Si3H8 adsorbed on the CH3CH(CH3)O-precovered, Si-terminated C54-TiSi2(111) surface (4.4 CH3CH(CH3)O/nm²), A = 1.36 nm² by optB88-vdW//rev-vdW-DF2 (remark: the same calculation in rev-vdW-DF2 missed its lab check on clean surfaces; the surface itself rearranges; the layer rearranges into a lower form than its reference; an adsorbed state may be short-lived; it may split as it lands; the search may have missed a lower arrangement of the layer; it binds differently on the clean surface) → ΔΔE_ads vs. clean surface (positive = weaker binding) 0.21 eV
ordered Hf0.5Zr0.5O2 [Pc], Hf-site Ta, N↑ − N↓ equivalent to 2 μB at q = -1 and 1 μB at q = -2 by HISS (remark: one charge is never the lowest (negative U); the host also self-traps holes; such values missed their lab check) → E_em^vert (h⁺ capture, initial q = -2) 4.37 eV
Ti5Si3 [P63/mcm], interstitial C, under 1 bar each of CH4 and H2, if no compound forms by r2SCAN+rVV10 on rescaled r2SCAN geometries (remark: not checked against measurements; beyond the dilute limit, so only a formal value) → log10 of the equilibrium concentration of dissolved C in atoms per host atom at 100 °C 21.2, log10 of the equilibrium concentration of dissolved C in atoms per host atom at 400 °C 13.7, log10 of the equilibrium concentration of dissolved C in atoms per host atom at 800 °C 10.5
fluorinated (-111) surface of monoclinic ZrO2 with 18.0 F atoms per nm², ligand transfer F* + AlCl(CH3)2 → CH3* + AlFCl(CH3), which hands CH3 to a top Zr atom (originally bonded to 5 F and 3 O; already with 2 CH3 in place of as many F), cell area 1.33 nm² by ωB97M-V//r2SCAN+rVV10 (remark: not checked against measurements; a surface atom is also pulled from its site; the starting surface has a lower form; the surface is metastable, as it has a lower form) → energy change of reaction, separated reactants to products after desorption 1.37 eV, reaction energy with products still adsorbed, relative to the separated reactants -0.96 eV, E_des of the gaseous product 2.33 eV
amorphous In-Zn-O with In:Zn = 1:1, O atom (neighbours Zn at 1.92 Å (which has 4 O), In at 2.16 Å (6 O), In at 2.26 Å (5 O), In at 2.28 Å (6 O)), quenched sample no. 7, free of defects by LAK ΔSCF on r2SCAN geometries (remark: not checked against measurements; a learned potential made the glass) → ΔBE(O 1s) relative to the O mean in the defect-free film -0.11 eV
β-gallium(III) oxide [C2/m], H-Be pair (H_i–Be_Ga), +1 charge state, spin-1/2, at the Ga site with 4 O neighbors at an average distance of 1.84 Å, near-C1 symmetry by r2SCAN on HSE06 geometries → N↑ − N↓ summed over all Be atoms -0.01 electrons, N↑ − N↓ summed over all Ga atoms -0.02 electrons, N↑ − N↓ summed over all H atoms 0.00 electrons, N↑ − N↓ summed over all O atoms 1.03 electrons
extra Y atom in organosilicate glass (SiCOH) with one methyl group to each Si, E_F at midgap by HSE06 on r2SCAN geometries (remark: not checked against measurements; the glass is a bond-switching model; a higher charge may be more stable) → q of the most stable charge state 1 e
amorphous Ga-Zn-O with Ga:Zn = 5:1, O atom (neighbours Ga at 1.89 Å (which has 3 O), Ga at 1.98 Å (5 O), Ga at 2.06 Å (5 O); 3.02 Å from the defect) at an O vacancy (charge 0; the missing O was bonded to 3 Ga and 1 Zn; nearest metals Ga at 1.4 Å, Ga at 1.8 Å, Zn at 2.6 Å, Ga at 2.8 Å and Ga at 3.5 Å) by r2SCAN with half a core hole (remark: such values missed their lab check; a learned potential made the glass; includes a lasting rearrangement of the glass) → O K-edge absorption onset shift relative to the same atom without the defect -0.71 eV, defect-induced shift of the same atom's O K-edge absorption centroid -0.24 eV
bare (0001)-oriented slab of hexagonal La2O3, F atom (bonded to 3 La of the surface; F-surface La 2.36 to 2.98 Å) of reacted XeF2 (split into Xe (on La) and 2 × F (on La)), surface concentration Γ = 0.83 nm⁻² by HSE06 ΔSCF on r2SCAN+rVV10 geometries (remark: its lab check passed, but had no case like this; other products may be lower; a little less sure, as it converged slowly) → F 1s core ionization energy (relative to the vacuum level of the surface with no adsorbate, calibrated using one experimental peak) 688.14 eV
β-Si3N4(0001) with NH2 at 6.0 × 10¹⁴ cm⁻² and NH at 6.0 × 10¹⁴ cm⁻², reaction N-H* + AlBr3 → N-AlBr2* + HBr (first ligand exchange), simulation cell of area 1.50 nm² by r2SCAN+rVV10 (remark: the saddle may be that of another motion) → zero-point correction to the barrier height measured from the adsorbed reactants -0.17 eV, ΔZPE (separated reactants → transition state) -0.10 eV
cubic scandia, Sc-site vanadium, 24d site, 6-fold O coordination, mean distance 2.12 Å by r²SCAN → number of unpaired electrons per defect of charge +2 0.0, number of unpaired electrons per defect of charge +1 1, number of unpaired electrons per defect of charge 0 2, number of unpaired electrons per defect of charge -1 3, μ_V in the PAW sphere at defect charge state q = +1 0.97 μ_B, μ_V in the PAW sphere at defect charge state q = 0 1.81 μ_B
the aqueous cleavage of the Si-N bond of Si(NH2)2F-N(SiH3)2 (a cluster model of silicon nitride) by H3PO4 with H3O⁺, 3 further explicit waters, etchant at 1 mol/L, its parts already together, associative path by ωB97M-V/C-PCM//B3LYP-D4 (remark: this method missed its lab check) → free energy of TS5 (2 H transfers) relative to isolated reactants at 25 °C -47.7 kJ/mol, free energy of intermediate 5 (adduct) at 25 °C with respect to the separated reactants -92.9 kJ/mol, Gibbs energy of the sixth activated complex (Si-N cleavage) minus the summed Gibbs energies of the isolated reactants at 25 °C -68.3 kJ/mol, relative free energy of the product complex (PC) at 25 °C, with the sum of the isolated reactants set to zero -85.7 kJ/mol
clean iridium (111) surface, ordered monolayer of the phosphonic acid C2H7O3P (R-PO(OH)2 → RPO3H* + ½ H2, R = ethyl), 3.93 molecules per square nanometre, with 1 in the computational cell by BEEF-vdW on rev-vdW-DF2 geometries (remark: not checked against measurements) → work function of the surface without the monolayer 5.71 eV
Si(100)-(2×1), with one H on each dimer atom, reaction Si-H* + GeBr4 → Si-GeBr3* + HBr (ligand exchange on a hydrogen-ended surface), 1.18 nm² cell by r2SCAN+rVV10 (remark: not checked against measurements) → E_act (adsorbed reactants → TS) 1.58 eV, energy of the transition state with respect to the infinitely separated reactants 1.19 eV, reverse barrier from the adsorbed products 1.56 eV, effective barrier with desorption included (largest climb from any state to a later one along the reaction path) 1.58 eV
ZnInGaO4 [R3m], Mn on In's site, ordered model, charge +1, 3 unpaired electrons, no free-carrier scattering, 1e20 defects/cm³ by r2SCAN + T-matrix and Boltzmann transport (remark: this method missed its lab check on dopants that give free carriers; leaves out scattering by the defect's spin or reorientation; the change in the bonds probably reaches beyond the atoms calculated; the real, disordered material conducts heat much less well) → average phonon-defect scattering rate at 0.5 THz due to the mass difference only 0.0043 ns⁻¹, average phonon-defect scattering rate at 1 THz due to the mass difference only 0.065 ns⁻¹, average phonon-defect scattering rate at 1.5 THz due to the mass difference only 0.33 ns⁻¹, average phonon-defect scattering rate at 2 THz due to the mass difference only 0.76 ns⁻¹, average phonon-defect scattering rate at 3 THz due to the mass difference only 12 ns⁻¹, average phonon-defect scattering rate at 4 THz due to the mass difference only 14 ns⁻¹
surface-bound Ni(CH3C(CH2)CH3) on NiAl (100), Al-terminated by rev-vdW-DF2 (remark: this method missed its lab check) → formation energy (reference species: Ni(s), CH4(g), H2(g)) 1.50 eV
O interstitial near the amorphous HfO2/amorphous InGaZnO4 interface, 0.7 Å into the amorphous InGaZnO4 from interface 1, bonded to 1 In + 1 O at charge +1, bonded to 1 Ga + 1 In + 1 Zn at charge -2, Fermi level at the VBM of amorphous InGaZnO4, against O2 molecules by HISS (remark: one site in one model; not checked against measurements) → defect formation energy E_f for q = +1 -1.14 eV, defect formation energy E_f for q = 0 0.86 eV
(0001) surface of α-quartz SiO2 with 9.7 geminal silanols per nm², after 6.3 OH/nm² have been substituted by Cl, one impact of a neutral 50 eV Ar atom, incident along the normal, aimed at a point 0.1 Å from the highest Si atom, on a line that passes 1.97 Å from Cl 2.7 Å above the top and 1.32 Å from H 1.7 Å above the top, slab at 0 K, at the moment of the greatest force on the projectile by RPBE on r2SCAN geometries (remark: not checked against measurements; one trajectory, not a mean) → E_pot relative to the resting slab plus the isolated projectile 21.96 eV
oxidation of the Si-Si bond of SiH2-Si by H2O2 with HF in water, on an edge of a ten-atom silicon cage capped with H as on a (100) face (cluster model), 3 more explicit waters, c(etchant) = 1 mol/L, etchant preassembled, oxidation in one step by LC-ωPBE-D3(BJ)/SMD//B3LYP-D4 (remark: this method missed its lab check; the change with temperature is unreliable) → log10 of the Eyring rate constant per bond (s⁻¹) at 80 °C and 1 M preassociated etchant -9.7
reaction TaI5(g) + (CH3)2NNH2(g) → TaN(s) + HCN(g) + 2 H2(g) + 5/2 I2(g) + CH3(g) by r2SCAN+rVV10//rev-vdW-DF2 (remark: this method missed its lab check, putting depositions too far uphill) → electronic reaction energy ΔE_r 4.13 eV, Gibbs free energy of reaction at 200 °C and 1 bar partial pressure of each gas 0.58 eV, Gibbs free energy of reaction at 300 °C and 1 bar partial pressure of each gas -0.02 eV, Gibbs free energy of reaction at 400 °C and 1 bar partial pressure of each gas -0.61 eV
alpha-aluminum oxide, Ge-C pair (Ge_Al–C_O), charge 0, spin 1/2, about C1 symmetry, nucleus: Al with 5 O at 1.88 to 2.03 Å and 1 C at 1.91 Å, 1.91 Å from the atom with the most spin by HSE06 (remark: the isotropic part lacks core polarization) → ²⁷Al Fermi contact coupling A_iso -23.8 MHz, ²⁷Al anisotropic hyperfine constant b (A∥ = a + 2b) 2.22 MHz
amorphous In-Ga-Zn oxide (In:Ga:Zn = 2:3:1), O atom (neighbours Ga at 1.91 Å (which has 3 O), Ga at 1.99 Å (5 O), Zn at 2.02 Å (4 O), In at 2.29 Å (5 O); 2.67 Å from the defect) at an O vacancy holding one H (charge -1; as H on metal; the missing O was bonded to 2 In, 1 Ga and 1 Zn; nearest metals In at 2.1 Å, Zn at 2.1 Å, Ga at 2.3 Å, In at 2.9 Å and Ga at 3.4 Å) by HSE06 ΔSCF on r2SCAN geometries (remark: not checked against measurements; a learned potential made the glass; it may ionize in a larger cell; metals trap two of the electrons, and in HSE06 such forms are almost never as stable as charge +1; without the cell's charged background, about 0.2 eV higher per unit of positive charge) → ΔBE(O 1s) relative to the O mean in the defect-free film -0.26 eV
bare RuAl(110), ordered monolayer of the phosphonic acid C6H7O3P (R-PO(OH)2 → RPO3* + H2, R = phenyl), 3.99 molecules per nm², 2 per cell by rev-vdW-DF2 (remark: this kind of calculation missed its lab check; r2SCAN+rVV10's magnetism here may be an artefact; such tilts were far too large) → average chain tilt angle with respect to the surface normal 11 °
(2×2) reconstruction of clean InP(111)A, reaction Sb2(g) → Sb2* (adsorption of a growth species), surface supercell of 1.80 nm² by ωB97M-V//r2SCAN+rVV10 (remark: not checked against measurements; its electronic state is in doubt) → energy of adsorption (negative when energetically favourable) -1.91 eV
amorphous In-Ga-Zn oxide (In:Ga:Zn = 1:4:1), Ga atom (neighbours O at 1.83, 1.89 and 1.94 Å; H at 1.52 Å; nearest metal Ga at 3.11 Å; 1.52 Å from the defect) at an O vacancy holding one H (charge -1; as H on metal; the missing O was bonded to 1 In and 2 Ga; nearest metals In at 1.7 Å, Ga at 1.9 Å, Ga at 1.9 Å, Ga at 3.2 Å and Ga at 3.6 Å) by r²SCAN (remark: not checked against measurements; a learned potential made the glass; metals trap two of the electrons, and in HSE06 such forms are almost never as stable as charge +1; without the cell's charged background, about 0.2 eV higher per unit of positive charge; with the core hole its sign may differ) → initial-state Ga 1s binding energy relative to the average for gallium in the defect-free film -0.13 eV, defect-induced initial-state shift in the Ga 1s binding energy of the same atom -0.07 eV
molybdenum [Im-3m], (100) cleavage through a layer of substitutional Pd on Mo sites, 1 Pd per 4 primitive in-plane unit cells (planar density 2.52 × 10¹⁴ cm⁻²), electrically neutral cell, fracture plane between layers initially 1.58 Å apart by r²SCAN (remark: this method missed its lab check; r2SCAN probably overstates the clean faces' magnetism) → relaxed ΔW_sep per Pd atom (bulk-to-surface E_seg, negative if embrittling) -2.39 eV, relative change in relaxed W_sep vs. the pure crystal -14.1 %
diamond (carbon), N-Al pair (N_C–Al_C), charge -2, atom: Al with 1 N at 1.68 Å and 3 C at 1.78 to 1.87 Å, part of the defect by HSE06 ΔSCF on r2SCAN geometries (remark: such values missed their lab check, which had only other elements; one k-point can split like atoms by about 0.3 eV) → Al 2p core-level shift with respect to Al_C in the -1 charge state -0.47 eV
cubic Y2O3 [Ia-3], Si on Y's site, charge +2, spin 1/2, on the Y site with 6 O at a mean 2.28 Å, about C1 symmetry, nucleus: Y with 6 O at 2.19 to 2.43 Å, 2.31 Å from the atom with the most spin by r2SCAN on HSE06 geometries → spin density integrated over the atom's Voronoi cell -0.007 electrons
anatase titanium dioxide, Ti-site Sn, N↑ − N↓ equivalent to 1 μB at q = +1 and 0 μB at q = 0 by r²SCAN (remark: one charge would lose its carrier to a band; the host also self-traps holes; such energies were too low in their lab check) → vertical optical transition energy for hole ionization at q = +1 0.93 eV
gas-phase ligand-exchange reaction MoH(O)2F + SiH4 → MoH2(O)2 + SiH3F by r2SCAN-D4//ωB97X-D3(BJ) (remark: not checked against measurements) → 298 K reaction enthalpy 38.2 kJ/mol
Ba-substituted m-phase HfO2 (P21/c) with a Ba cation fraction of 6.25% and a compensating O-vacancy fraction of 3.12%, ε_xx = ε_yy = 0% referred to the polar phase's (111) plane, this phase's own lowest-energy orientation, one SQS realization, Hf30Ba2O62 by GGA-PBEsol (remark: not checked against measurements; the monoclinic phase is strongly distorted) → ΔE vs. polar Pca21 film 14.6 meV per formula unit
ferroelectric Pca2_1 ZrO2(001) film sandwiched between W(110) electrodes under short-circuit conditions, 8 cation planes thick, bcc W strained to fit the film, abrupt single-domain model, polarization counted from cubic fluorite, with 1/2 O added for each outermost cation at its top interface, polarized toward the top interface, at the interface that the polarization points away from by r2SCAN+rVV10 (remark: not checked against measurements) → interface distance d from the film's terminal cations to the electrode's first atomic layer 2.78 angstrom, out-of-plane buckling of the electrode's atomic layer adjacent to the film 0.24 angstrom, areal charge density σ of the nearer electrode half from Bader analysis 3.01 e/nm², average atoms-in-molecules (AIM) charge q(O) of the film's outermost oxygen -1.26 e, signed distance from the film's outermost cation plane to its outermost oxygen atom (outward positive) 1.39 angstrom